- zinc-blende Si$_{0.5}$Ge$_{0.5}$ [F$\bar{4}$3m, no. 216]: DFT-PBE (remark: doubtful: it includes the strain energy of another functional's geometry) mixing enthalpy (reference states: Si and Ge, both in space group Fd$\bar{3}$m) 23.97 meV atom⁻¹